orthorhombic Fe1 O3 Tl1 (Pnma), start: HSE06 | G0W0@HSE06 | HSE06+G0W0 band gap 1.78 eV | spin-conserving Eg^dir (G0W0/HSE06) 2.16 eV | exchange splitting of the conduction band minimum from G0W0 on top of HSE06 0.00 eV | valence band edge spin splitting (HSE06+G0W0) 0.00 eV
monoclinic Fe1 Mg3 O4 (C2/m), start: HSE06 | G0W0@HSE06 | HSE06+G0W0 band gap 3.81 eV | spin-conserving Eg^dir (G0W0/HSE06) 4.01 eV | exchange splitting of the conduction band minimum from G0W0 on top of HSE06 0.00 eV | valence band edge spin splitting (HSE06+G0W0) 0.00 eV